Task: estimate the HSE06 result for ordered In$_{0.625}$Al$_{0.375}$Sb in Pm, no. 6.
Answer: calculated max. energy gap near E$_{F}$ 0.886 eV and calculated energy gap between occupied and unoccupied states 0.886 eV

Task: estimate the LDA result for bismuth at the tin position in BaSn$_{3}$O$_{4}$ in P$\bar{6}$2c, no. 190 (1 of 12 replaced).
Answer: calculated max. energy gap near E$_{F}$ 1.060 eV and calculated energy gap between occupied and unoccupied states 0.000 eV